DFT results

We ran HSE on Ag5(PO4)F2 (space group Amm2) and found that its theoretical band gap E$_g$ is 1.5 eV.
When La$_5$Au$_2$Bi (space group I4/mcm, no. 140) is calculated with r²SCAN, the ρλ product along the least favorable axis is 37.9 ×10⁻¹⁶ Ω m² and the spin polarisation of the current is -2 %.
We ran r²SCAN on Y3ScAg4 (space group P4/mmm) and found that its main component V$_{zz}$ of the EFG tensor at Sc is 1.02 ×10²¹ V/m², its asymmetry parameter of the electric field gradient at Sc is 0.00, its magnitude of C$_Q$(Sc) is 5.41 MHz and its Sc NQR frequency ν$_{NQR}$ (highest line) is 1.16 MHz.
We ran r²SCAN on LaPdAl$_6$ (space group P4/mmm, no. 123) and found that its average QTAIM atomic volume of La is 23.6 Å3, its average QTAIM atomic volume of Pd is 33.9 Å3 and its average QTAIM atomic volume of Al is 15.9 Å3.
We ran r2SCAN+rVV10 on TlNpSnCl$_6$ (space group P$\bar{3}$1c, no. 163) and found that its shortest Np–Cl distance is 2.75 Å, its shortest Sn–Cl distance is 2.83 Å and its shortest Tl–Cl distance is 3.17 Å.
When Eu$_5$SiO$_4$Cl$_6$ (space group C2/c, no. 15) is calculated with HSE, the theoretical band gap E$_g$ is 3.1 eV.
We ran r²SCAN on Sr3IrIn3Ge2 (space group P-62m) and found that its interband ε$_2$ at 3 eV is 13 and its interband ε$_2$ at 5 eV is 6.2.
We ran HSE on Ca$_5$Si$_2$As$_6$ (space group Pbam, no. 55) and found that its theoretical band gap E$_g$ is 0.7 eV.
We ran r²SCAN on Y$_5$Ru (space group P4/mmm, no. 123) and found that its number of electrons in occupied 4d states per Y atom is 2.0, its centre of gravity of the occupied Y 4d states with respect to the Fermi energy is -1.31 eV, its number of electrons in occupied 4d states per Ru atom is 7.5 and its centre of gravity of the occupied Ru 4d states with respect to the Fermi energy is -2.01 eV.
We ran r2SCAN+U+rVV10 on WMo$_2$Br$_{12}$ (space group P$\bar{3}$1m, no. 162) and found that its main component V$_{zz}$ of the EFG tensor at W is 0.58 ×10²¹ V/m², its asymmetry parameter of the electric field gradient at W is 0.00, its main component V$_{zz}$ of the EFG tensor at Mo is -0.32 ×10²¹ V/m², its asymmetry parameter of the electric field gradient at Mo is 0.00, its magnitude of C$_Q$(Mo) is 0.168 MHz and its Mo NQR frequency ν$_{NQR}$ (highest line) is 0.050 MHz.
When Mg$_3$InGa$_4$ (space group Pmma, no. 51) is calculated with r²SCAN, the bare intraband plasma frequency ħω_p is 7.53 eV, the lowest principal unscreened plasma frequency is 6.79 eV, the lowest plasmon frequency is 12.82 eV, the Q$_{LSP}$ (−ε′/ε″) at 633 nm is 1.6, the opaque-surface solar absorptance α$_{sol}$ is 12 % and the fraction of daylight transmitted by a 10-nm-thick film is 13 %.
When La$_2$Pd$_3$PtAs$_4$ (space group P$\bar{4}$m2, no. 115) is calculated with r²SCAN, the interband ε$_2$ at 0.5 eV is 69, the interband ε$_2$ at 0.75 eV is 48, the interband ε$_2$ at 1 eV is 33, the interband ε$_2$ at 1.25 eV is 18, the interband ε$_2$ at 1.5 eV is 15 and the interband ε$_2$ at 2 eV is 13.